First-principles data

The band of the Si-O stretch of OH bonded to Si (mixed with the bend of OH bonded to Si; motion of the slab's own bonds; the higher in wavenumber of 2 such; one mode per cell) at the reacting site before the step O-H* + O-SiH3* → (O)2SiH2* + H2 (earlier: SiH3(NiPr2) binds at O-H and loses NiPr2 as HNiPr2) on a-SiO$_2$ (4.1 OH/nm²) (1.5 nm² per periodic cell) was studied in PBEsol (remark: one small patch, and a learned potential made the glass), where its avg. bond length (stretching bonds) equals 1.604 Å. Within PBEsol, the band of the Si-N stretch of NH2 bonded to Hf and Si (4 modes per cell) at the reacting site before the step N-H* + N-HfCl3* → (N)2HfCl2* + HCl (earlier: HfCl4 binds at N-H and loses Cl as HCl) on β-Si$_3$N$_4$(0001) (NH$_2$: 6.0 nm⁻², NH: 6.0 nm⁻²) (1.5 nm² per periodic cell) is found to have an avg. bond length (stretching bonds) of 1.764 Å.